According to DFT (LDA), ordered Si0.5Sn0.5 (P6_3/mmc) has an E_form of 0.4 eV/atom.

According to DFT (PBE), PtCo2Ni (P4/mmm) has an E_form of -0.1 eV/atom.